{"formula": "(110)-oriented Pd2ScY surface", "sg": "Fm-3m, no. 225", "case": "9.5 Å film", "xc": "DFT (PBEsol)", "surface energy [J/m²]": 1.14}